Computed values

Within r2SCAN ΔSCF on r2SCAN+rVV10 geometries, an S atom (in a molecule with no bond to the surface; bonded to 3 O and C; accepting an H bond from O) of intact adsorbed MeSO3H on OH- and H-passivated Si(100)-2×1 (one of each per dimer, OH lining one side of the row and H the other) (at a coverage of 0.85/nm²) (remark: its lab check passed, but had no case like this; the surface is metastable, as it has a lower form; at best metastable, as a reacted form is lower) is found to have a core-level S 2p3/2 binding energy (from the vacuum level of the adsorbate-free surface, calibrated to one measured line) of 173.56 eV.
the intermediate in the aqueous oxidation of the Si-C bond of Si(OSiH3)(OH)2-CH3 (a cluster model of a low-k organosilicate) by H2O2 (3 further explicit waters, etchant at 1 mol/L, multistep oxidation; at this point: adduct) was studied in B3LYP-D4/C-PCM, where its Si-C distance (bond to the leaving group) equals 1.877 Å.
Within r2SCAN+rVV10 + harmonic transition-state theory on rescaled r2SCAN geometries and vibrations, Br migration by the interstitial mechanism in RuSi (Pm-3m) (on the way Br takes a site of Si and pushes that atom out, under 1 bar each of HBr and H2, as if the solution stayed dilute and no compound formed) (remark: not checked against measurements; the small cell strains the interstitial, raising its energy; the small cell strains the saddle, raising its energy; one saddle of the network is mostly a move of host atoms, with an assumed prefactor; the barrier differs much at the rougher settings that chose the path) is found to have a log10 of the permeability in atoms/(m s) (100 °C) of -152.7, a log10 of the permeability in atoms/(m s) (400 °C) of -77.0 and a log10 of the permeability in atoms/(m s) (800 °C) of -41.8.
An O atom (neighbours Ga at 1.92 Å (which has 4 O), Ga at 1.93 Å (4 O), Zn at 2.08 Å (4 O), Ga at 2.18 Å (5 O)) in amorphous Ga-Zn oxide (Ga:Zn = 1:1) (defect-free, quenched sample 3, 1 eV broadening, energy scale calibrated to ZnO's measured peak) was studied in r2SCAN with a full core hole (remark: not checked against measurements; a learned potential made the glass), where its peak cross-section of the O K-edge absorption (1st of 2 peaks) equals 2.01 Mb and its peak cross-section of the O K-edge absorption (2nd of 2 peaks) equals 1.03 Mb.
The hafnium–titanium complex (Hf_Al–Ti_Al) in AlN (charge +1, spin 1/2, about Cs symmetry, nucleus: Al with 4 N at 1.88 to 1.93 Å, 2.99 Å from the atom with the most spin) was studied in HSE06 (remark: the isotropic part lacks core polarization), where its principal ²⁷Al hyperfine value (smallest in size) equals 21.7 MHz, its principal ²⁷Al hyperfine value (middle in size) equals 22.5 MHz and its principal ²⁷Al hyperfine value (largest in size) equals 25.4 MHz.
the reaction 2 MoF5(g) + 10/3 (CH3)3CNH2(g) → Mo2N(s) + 10/3 CH3C(CH2)CH3(g) + 7/6 N2(g) + 10 HF(g) was studied in RPBE//rev-vdW-DF2 (remark: this method missed its lab check, putting depositions too far uphill), where its electronic reaction energy equals 4.75 eV, its reaction free energy with each gas at 1 bar (200 °C) equals -1.91 eV, its reaction free energy with each gas at 1 bar (300 °C) equals -3.16 eV and its reaction free energy with each gas at 1 bar (400 °C) equals -4.41 eV.
The reaction O(surface) + H2S(g) → S(surface) + H2O(g) on initially clean a-Al2O3 with substitutional S_O at an areal density of 14.4 nm⁻² (1.11 nm² slab cell) was studied in rev-vdW-DF2//r2SCAN+rVV10 (remark: not checked against measurements; a rebuilt layer, which a real surface needn't reach; one patch of a glass that a learned potential made; the slab may be too thin), where its mean reaction energy (from zero up to this coverage) equals 0.75 eV and its mean reaction energy (from 9.9 per nm² up to this coverage) equals 0.98 eV.
An ordered monolayer of the phosphonic acid C10H6F17O3P (R-PO(OH)2 → RPO3H* + ½ H2, R = 1H,1H,2H,2H-perfluorodecyl) on bare (0001)-oriented titanium surface (grafting density 2.69 molecules/nm², 1 per simulation cell) was studied in optB88-vdW on rev-vdW-DF2 geometries (remark: this kind of calculation missed its lab check; r2SCAN+rVV10's magnetism here may be an artefact; such changes were mostly too negative; noisy by about 0.05 eV; a packing that reacted further is lower, so the layer may not last; without spin, though the layer may be magnetic), where its change in work function on coating equals -0.91 eV.
A cerium substitutional on titanium (Ce_Ti) in tausonite (SrTiO3) (under the most favourable growth conditions for the dopant, Δμ_Ce = -4.6 eV and Δμ_Ti = -4.5 eV relative to the elemental phases) was studied in r2SCAN with HSE06 band edges (remark: not checked against measurements), where its formation energy with Fermi level at valence band top (charge 0) equals 1.91 eV and its formation energy with Fermi level in mid gap equals 1.91 eV.
The zirconium–vacancy complex (Zr_Si–V_O) in α-quartz SiO2 (P3221) (M_tot = 1 μ_B at q = +1, M_tot = 0 μ_B at q = 0) was studied in DD-r2SCAN (remark: one charge is never the lowest (negative U); such values missed their lab check), where its vertical emission energy if radiative (electron capture at charge +1) equals 4.48 eV, its vertical photoionization energy (electron release from charge 0) equals 7.66 eV, its vertical emission energy if radiative (hole capture at charge 0) equals 2.92 eV and its vertical photoionization energy (hole release from charge +1) equals 6.10 eV.
A free-standing (110) nanofilm (thickness 0.62 nm) of OsSi (Pm-3m) (conduction along [1-10] at 300 K, 3 atomic planes thick) was studied in r²SCAN (remark: not checked against measurements), where its ballistic conductance per width equals 6.31 G₀/nm, its ballistic conductance per cross-sectional area equals 0.784 ×10¹⁵ S/m², its ratio to the bulk's ballistic conductance per area equals 1.72 and its ratio to the bulk's conductivity (at the same constant relaxation time) equals 1.12.
The magnesium–hydrogen complex (Mg_In–H_i) in InP (charge 0, atom: Mg with 1 H at 2.06 Å and 3 P at 2.44 to 2.45 Å, part of the defect) was studied in PBEsol ΔSCF on r2SCAN geometries (remark: such values missed their lab check, which had only other elements; one k-point can split like atoms by about 0.3 eV; the frozen core may make Mg's shifts 10 to 20% too large), where its core-level Mg 2p binding-energy shift (relative to Mg on In's site at charge -1) equals 0.77 eV.
Within DD-r2SCAN, nitrogen in an interstitial position (N_i) in monoclinic ZrO2 (P21/c) (μ_tot(q = +4) = 1 μB, μ_tot(q = +3) = 0 μB, q = +4 in a metastable atomic configuration) (remark: one charge is never the lowest (negative U); the host also self-traps holes; such values missed their lab check) is found to have a vertical photoionization energy (hole release from charge +4) of 1.76 eV.
Within PBE0-D3(BJ)//ωB97X-D3(BJ), the gas-phase protolysis NiCp(NO) + HI → NiI(NO) + CpH (remark: the same calculation in ωB97M-V missed its lab check on activation energies; spin-contaminated) is found to have an activation enthalpy at 298 K (from separated reactants, singlet path) of 58.2 kJ/mol.
A C atom (in C3H9Si; bonded to 3 H and Si; one of 3 alike) of the adsorbed product of the step SiMe3(NMe2) → SiMe3* + NMe2* on bare InAs (110) substrate (at a coverage of 0.64/nm²) was studied in r2SCAN+rVV10 (remark: the product may have lower forms), where its bond length C-H equals 1.09 Å, its bond length C-Si equals 1.87 Å and its height above the adsorbate-free surface's top heavy atom equals 2.1 Å.
Within B2GP-PLYP-D3(BJ)//ωB97X-D3(BJ), the gas-phase dissociative electron attachment e⁻ + Ru(NH2)(hfac)(CO)2 → Ru(hfac)(CO)2 + NH2⁻ (hfac: hexafluoroacetylacetonato) (remark: not checked against measurements) is found to have a thermochemical threshold energy at 0 K of 1.59 eV.
(100) cleavage through a layer of interstitial H in Fe (Im-3m) (H coverage 3.22 atoms nm⁻² or 1 per 4 primitive 1×1 cells, no net cell charge, cleavage through a 1.39 Å interlayer gap) was studied in PBEsol (remark: not checked against measurements), where its change in the rigid work of separation per H atom (from the pure crystal's) equals -0.52 eV, its peak traction (in rigid separation) equals 39.4 GPa and its relative change in the peak traction (from the pure crystal's) equals -4.0 %.
The vacancy–hydrogen complex (V_As–H_i) in AlAs (charge -1, Cs symmetry, atom: the defect's H, with 2 Al as neighbours) was studied in r²SCAN, where its on-site force constant (stiffest axis, with all other atoms held) equals 10.7 eV/Å², its on-site force constant (middle axis, with all other atoms held) equals 1.03 eV/Å², its on-site force constant (softest axis, with all other atoms held) equals 0.90 eV/Å² and its harmonic zero-point energy with H less that with D equals 49 meV.
c-CH2CH2CH2CH2CH2/Ir(100) was studied in detailed balance with unit sticking on optB88-vdW//rev-vdW-DF2 (remark: the same calculation in rev-vdW-DF2 missed its lab check on binding energies), where its log10 of the desorption rate constant in s⁻¹ (200 °C) equals 8.0, its log10 of the desorption rate constant in s⁻¹ (300 °C) equals 9.4 and its log10 of the desorption rate constant in s⁻¹ (400 °C) equals 10.4.
Within PBEsol, Mn_Ru substitutional defect at the coincidence-site interface of RuAl(110) and Ta-terminated WC-structured TaN(0001) (area per solute 1.51 nm², supercell with 6:10 surface cells, rotation angle 24.7°, in-plane strains in TaN of 1.6% and -0.5%) (remark: not checked against measurements; an idealized interface, with no sites tried inside the TaN) is found to have a segregation energy from a substitutional site in bulk RuAl (negative if bound) (most stable site) of 0.07 eV.
The band of the bend of CH bonded to two C and Mo (mixed with the C-C stretch of CH bonded to two C and Mo; the highest in wavenumber of 6 such; one mode per cell) at the reacting site after the step aniline → NHPh* + H* (aniline dissociates at a bond to H) on Mo(110) with no preadsorbed species (1.1 nm² per periodic cell) was studied in r2SCAN+rVV10 (remark: the product may have lower forms), where its share of the named motion in the band equals 56 %.
SrTiO3 in the cubic Pm-3m structure with 6.25% of the Sr atoms replaced by Ce (1.0×10²¹ cm⁻³) (periodic charge-neutral doping, pristine r2SCAN lattice constants, SOC not included) was studied in LAK on r2SCAN geometries (remark: not checked against measurements; forms that distort the whole host were lower), where its mean energy of the lowest majority-spin Ce f level in the conduction band (above the valence band edge) equals 3.14 eV, its bottom of the lowest majority-spin Ce f level in the conduction band (above the valence band edge) equals 3.12 eV, its top of the lowest majority-spin Ce f level in the conduction band (above the valence band edge) equals 3.18 eV, its filling of the lowest majority-spin Ce f level in the conduction band equals 0.0 % and its share on Ce of the lowest majority-spin Ce f level in the conduction band equals 92 %.
An O atom (bonded to 2 In and 2 Zn; to 2 In and 3 Zn without the defect; 2.87 Å from the defect) at an O vacancy holding two H (charge +2; as one H on metal and a hydroxyl; the missing O was bonded to 2 In and 2 Zn; nearest metals In at 2.1 Å, Zn at 2.1 Å, Zn at 2.4 Å, In at 2.8 Å and Zn at 3.0 Å) in amorphous indium-zinc oxide (1:2 In:Zn) was studied in HSE06 on r2SCAN geometries (remark: such values missed their lab check; a learned potential made the glass), where its quadrupole coupling C_Q of ¹⁷O equals 2.06 MHz.
Within ωB97M-V/SMD//B3LYP-D4, aqueous SiF3-SiH2F (before any attack on the bond shown by the dash) is found to have a Si-Si Wiberg bond order (bond to the leaving group) of 0.89, an intrinsic atomic orbital charge on the central Si of 1.68 e, an intrinsic atomic orbital charge on the leaving Si of 0.90 e, a HOMO energy of -11.337 eV and a LUMO energy (may be a diffuse state) of 0.451 eV.
adsorbed (CH3)2NNH2 on Ru(0001) bearing 0.6 preadsorbed 4-isopropyltoluene (p-cymene) molecules per nm² (1.59 nm² cell, cymene: p-cymene) was studied in rev-vdW-DF2 (remark: this method missed its lab check on clean surfaces), where its adsorption energy (negative if bound) equals -1.53 eV.
An O atom (bonded to 2 In and 2 Zn; 2.93 Å from the defect) at an O vacancy holding two H (charge 0; as two H on metals; the missing O was bonded to 1 In and 3 Zn; nearest metals In at 2.0 Å, Zn at 2.1 Å, Zn at 2.1 Å, Zn at 2.3 Å and In at 3.3 Å) in amorphous indium-zinc oxide (1:3 In:Zn) was studied in HSE06 on r2SCAN geometries (remark: such values missed their lab check; a learned potential made the glass), where its quadrupole coupling C_Q of ¹⁷O equals -3.01 MHz.
Within LDA, a bilayer of GaSe-type Ga2SeTe (Se-Ga-Ga-Te from the bottom) on ZrSe2 in AbC BaaB stacking (stacking written from the bottom layer up, anion sites capitalized, lattice mismatch fully accommodated by strain) (remark: not checked against measurements; rough, as the gap is nearly or fully closed) is found to have an energy relative to AbC AccA stacking of 19.52 meV per unit cell, an interlayer spacing between the facing atomic planes of 3.019 Å, an electrostatic potential step (vacuum above minus below) of 488.3 mV, an interlayer shear mode of rigid layers of 11.8 cm-1 and an interlayer breathing mode of rigid layers of 27.6 cm-1.
Within r²SCAN, the chlorine–tantalum complex (Cl_S–Ta_Mo) in 2H-MoS2 (2H polytype, experimental lattice constants, charge state 0) is found to have a Bader charge of S (mean over 2 atoms 4.1 Å from the defect's centre) of -0.63 e and a Bader charge of Mo (mean over 2 atoms 4.1 Å from the defect's centre) of 1.22 e.
Within LDA, layered hexagonal AlN, held flat, with Si substituted on 6.25% of cation sites and 2.08% of cation sites left vacant for charge compensation (wz (0001) in-plane lattice, ε∥ = +3%, 1 SQS, Al44Si3N48) (remark: the same calculation in HSE06 missed its lab check) is found to have a calculated band gap (counting any defect levels) of 3.4 eV.
An H atom (neighbours Zn at 1.65 Å (which has 3 O), In at 2.08 Å (4 O); nearest O at 2.65 and 2.88 Å) at an O vacancy holding one H (charge -1; as H on metal; the missing O was bonded to 2 In and 1 Zn; nearest metals In at 1.5 Å, In at 1.8 Å, Zn at 2.1 Å, Ga at 3.3 Å and Zn at 3.5 Å) in amorphous InGaZnO4 of low density (5.24 g/cm³) was studied in r²SCAN (remark: such values missed their lab check, which had only other elements; a learned potential made the glass; it may ionize in a larger cell; metals trap two of the electrons, and in HSE06 such forms are almost never as stable as charge +1), where its quadrupole coupling C_Q of ²H equals 0.049 MHz and its field-gradient asymmetry η equals 0.32.
An O atom (bonded to P, and to Cu of the surface) of intact adsorbed PO(OMe)3 on bare (111)-oriented copper surface (at a coverage of 1.14/nm²) was studied in RPBE ΔSCF on r2SCAN+rVV10 geometries (remark: its lab check passed, but had no case like this), where its core-level O 1s binding energy (from the Fermi level, calibrated to one measured line) equals 531.89 eV.
A Ga atom (bonded to 4 O at 1.80 to 1.89 Å) (the lower in coupling of 2 such) in amorphous gallium-zinc oxide (2:1 Ga:Zn) (quenched sample no. 3, free of defects) was studied in LAK on r2SCAN geometries (remark: such values missed their lab check; a learned potential made the glass), where its quadrupole coupling C_Q of ⁷¹Ga equals -16.3 MHz.